decomposition of CCHCHCHC* to CHCHC* + CHC* on D0₂₃-structured (I4/mmm) ZrAl3(110) with Al termination was studied in rev-vdW-DF2, where its TS bond distance of the cleaving C–C bond equals 2.12 angstrom, its abs(ν_imag) at the TS, rigid slab equals 368 1/cm, its transition-state net Bader charge of the adsorbate equals -4.74 e and its ZPE correction to Ea,fwd equals -0.13 eV.

Within optB88-vdW//rev-vdW-DF2, the Ir(C2H4)2(acetylacetonato) complex on Ir(211) pre-dosed with 7.7 CO per nm² (1.82 nm² cell, acac: acetylacetonate) (remark: the same calculation in rev-vdW-DF2 missed its lab check on clean surfaces) is found to have an Ead (negative = bound) of -1.15 eV.

An Ag-for-Zr substitution (Ag_{Zr}) in HfZrO4 (HZO) (P2_1, no. 4) (chemically ordered alloy) was studied in r2SCAN with HSE06 band edges, where its maximum stable charge state, q_max equals 1 e and its lowest stable charge state q equals -3 e.

The reaction O-H* + SiMeCl3 → O-SiMeCl2* + HCl (first ligand exchange) on hydroxylated α-Al2O3(0001) (15.3 bridging OH nm⁻²) (A_cell = 1.37 nm²) was studied in r2SCAN+rVV10, where its length of the newly formed Si–O bond in the product equals 1.59 angstrom.

Re_4 on single-layer MoSe2 (without surface reaction) was studied in rev-vdW-DF2 (remark: the same calculation in r2SCAN+rVV10 missed its lab check; rests on an intact structure that is metastable against reacting with the surface), where its heaped or upright form energy, taken relative to the flat-lying form equals -0.75 eV.

The reaction O-H* + TiCp(OMe)3 → O-Ti(C5H5)(OMe)2* + MeOH (first ligand exchange) on α-cristobalite SiO2(101) with 4.9 single silanols per nm² (1.63 nm² cell) was studied in transition-state theory on rev-vdW-DF2//r2SCAN+rVV10 (remark: r2SCAN+rVV10 missed its lab check on barriers), where its base-10 logarithm of the forward reaction rate constant (s⁻¹) from the adsorbed complex at 100 °C equals 6.1, its base-10 logarithm of the forward reaction rate constant (s⁻¹) from the adsorbed complex at 200 °C equals 7.2, its base-10 logarithm of the forward reaction rate constant (s⁻¹) from the adsorbed complex at 300 °C equals 7.9 and its base-10 logarithm of the forward reaction rate constant (s⁻¹) from the adsorbed complex at 400 °C equals 8.4.

Within LAK ΔSCF on r2SCAN geometries, an In atom (with a share of the trapped electrons; neighbours O at 2.06, 2.20 and 2.30 Å; nearest metal Zn at 2.64 Å; 3.51 Å from the defect) at interstitial H (charge -1; as a hydroxyl; nearest metals Ga at 2.6 Å, Ga at 2.7 Å, In at 2.9 Å, Ga at 3.0 Å and Ga at 3.4 Å) in InGaZnO4 with an amorphous structure (remark: not checked against measurements; a learned potential made the glass; metals trap two of the electrons, and in HSE06 such forms are almost never as stable as charge +1; includes a lasting rearrangement of the glass; without the cell's charged background, about 0.2 eV higher per unit of positive charge) is found to have an In 3d core-level shift (CLS) from the mean In binding energy in the pristine film of -0.17 eV.

Within ωB97M-V/SMD//B3LYP-D4, the TiF3-NH2 + H3O⁺ acid hydrolysis reaction (aq, Ti–N cleavage, cluster model of oxidized Ti nitride surface) (with 3 extra water molecules treated explicitly, 1 mol L⁻¹ etchant, via hydrolysis) (remark: this method missed its lab check; includes the metal's uptake of water; the metal may hold too few waters) is found to have an E_elec(RC) rel. to isolated reactants of -169.6 kJ/mol, a ΔE‡ for Ti–N cleavage relative to separated reactants of -104.9 kJ/mol and an Eel(product complex) − Eel(separated reactants) of -199.8 kJ/mol.